First-principles data

Within PBEsol, CaMgSn2O6 (Imm2) (remark: doubtful: the cell and its end members may not have kept one structure) is found to have a CaSnO3–MgSnO3 mixing energy (Imma endmembers as reference) of 11.47 meV per atom.